constrained RPA (on PBEsol's bands without spin) predicts that VCl2 (space group Fd-3m) has a cRPA Hubbard U for the frontier d bands of 3.2 eV, a Hund's exchange J_H of the frontier d bands from constrained RPA of 0.41 eV, a cRPA U/W ratio of the frontier d bands of 2.36 and an ion-to-ion electron-transfer cost over the orbitals' spread due to hopping of 3.03.
constrained RPA (on PBEsol's bands without spin) gives KV2O2F5 (space group I4/mmm, tetragonal) a cRPA Hubbard U for the frontier d bands of 5.1 eV, a cRPA U/W ratio of the frontier d bands of 4.15 and an ion-to-ion electron-transfer cost over the orbitals' spread due to hopping of 4.36.
constrained RPA (on r²SCAN's bands without spin) gives VOF2·H2O (space group Pc, monoclinic) (bands: r2scan) a cRPA Hubbard U for the frontier d bands of 5.1 eV, a cRPA U/W ratio of the frontier d bands of 6.46 and an ion-to-ion electron-transfer cost over the orbitals' spread due to hopping of 6.47.
constrained RPA (on r²SCAN's bands without spin) gives molybdenum trifluoride (space group P63/mcm, hexagonal) (bands: r2scan) a cRPA Hubbard U for the frontier d bands of 5.8 eV, a Hund's exchange J_H of the frontier d bands from constrained RPA of 0.43 eV, a cRPA U/W ratio of the frontier d bands of 3.51 and an ion-to-ion electron-transfer cost over the orbitals' spread due to hopping of 4.53.
constrained RPA (on r²SCAN's bands without spin) gives K2MgCrF6 (space group P4/mmm) (bands: r2scan) a cRPA Hubbard U for the frontier d bands of 8.0 eV, a Hund's exchange J_H of the frontier d bands from constrained RPA of 0.54 eV, a cRPA U/W ratio of the frontier d bands of 2.01 and an ion-to-ion electron-transfer cost over the orbitals' spread due to hopping of 4.74.
constrained RPA (on r²SCAN's bands without spin) predicts that VMoO5 (space group P4/n) (bands: r2scan) has a cRPA Hubbard U for the frontier d bands of 2.5 eV, a cRPA U/W ratio of the frontier d bands of 2.01 and an ion-to-ion electron-transfer cost over the orbitals' spread due to hopping of 2.12.
constrained RPA (on r²SCAN's bands without spin) gives Cs7V2F11 (space group I4/mmm) (bands: r2scan) a cRPA Hubbard U for the frontier d bands of 6.8 eV, a Hund's exchange J_H of the frontier d bands from constrained RPA of 0.50 eV, a cRPA U/W ratio of the frontier d bands of 7.07 and an ion-to-ion electron-transfer cost over the orbitals' spread due to hopping of 9.34.
constrained RPA (on r²SCAN's bands without spin) gives thallium vanadium bromide (Tl3V2Br9) (space group P-3m1, trigonal) (bands: r2scan) a cRPA Hubbard U for the frontier d bands of 3.3 eV, a Hund's exchange J_H of the frontier d bands from constrained RPA of 0.41 eV, a cRPA U/W ratio of the frontier d bands of 5.54 and an ion-to-ion electron-transfer cost over the orbitals' spread due to hopping of 3.57.
constrained RPA (on PBEsol's bands without spin) predicts that calcium vanadium oxide (Ca2VO4) (space group Cmce, orthorhombic) has a cRPA Hubbard U for the frontier d bands of 3.1 eV, a Hund's exchange J_H of the frontier d bands from constrained RPA of 0.38 eV, a cRPA U/W ratio of the frontier d bands of 1.51 and an ion-to-ion electron-transfer cost over the orbitals' spread due to hopping of 1.21.
constrained RPA (on r²SCAN's bands without spin) gives vanadium tetrachloride (space group P2/m, monoclinic) (bands: r2scan) a cRPA Hubbard U for the frontier d bands of 3.2 eV, a Hund's exchange J_H of the frontier d bands from constrained RPA of 0.38 eV, a cRPA U/W ratio of the frontier d bands of 2.40 and an ion-to-ion electron-transfer cost over the orbitals' spread due to hopping of 4.00.
constrained RPA (on PBEsol's bands without spin) gives lithium cuprate (space group C2/m, monoclinic) a cRPA Hubbard U for the frontier d bands of 3.6 eV, a cRPA U/W ratio of the frontier d bands of 3.19 and an ion-to-ion electron-transfer cost over the orbitals' spread due to hopping of 3.95.
constrained RPA (on r²SCAN's bands without spin) predicts that cesium silver molybdenum chloride (Cs2AgMoCl6) (space group Fm-3m, cubic) (bands: r2scan) has a cRPA Hubbard U for the frontier d bands of 3.3 eV, a Hund's exchange J_H of the frontier d bands from constrained RPA of 0.30 eV, a cRPA U/W ratio of the frontier d bands of 12.40 and an ion-to-ion electron-transfer cost over the orbitals' spread due to hopping of 14.51.
constrained RPA (on r²SCAN's bands without spin) gives β-titanium(III) chloride (bands: r2scan) a cRPA Hubbard U for the frontier d bands of 4.4 eV, a Hund's exchange J_H of the frontier d bands from constrained RPA of 0.39 eV, a cRPA U/W ratio of the frontier d bands of 1.17 and an ion-to-ion electron-transfer cost over the orbitals' spread due to hopping of 1.57.
constrained RPA (on PBEsol's bands without spin) predicts that CuH2F4 (space group P21/c, monoclinic) has a cRPA Hubbard U for the frontier d bands of 4.6 eV, a Hund's exchange J_H of the frontier d bands from constrained RPA of 0.61 eV, a cRPA U/W ratio of the frontier d bands of 3.30 and an ion-to-ion electron-transfer cost over the orbitals' spread due to hopping of 3.20.
constrained RPA (on PBEsol's bands without spin) gives lithium lanthanum iron oxide (LiLa2FeO6) (space group R-3, rhombohedral) a cRPA Hubbard U for the frontier d bands of 2.1 eV, a Hund's exchange J_H of the frontier d bands from constrained RPA of 0.33 eV, a cRPA U/W ratio of the frontier d bands of 2.29 and an ion-to-ion electron-transfer cost over the orbitals' spread due to hopping of 3.91.
constrained RPA (on PBEsol's bands without spin) gives KVOF3 (space group Cmc21, orthorhombic) a cRPA Hubbard U for the frontier d bands of 5.4 eV, a cRPA U/W ratio of the frontier d bands of 4.03 and an ion-to-ion electron-transfer cost over the orbitals' spread due to hopping of 4.11.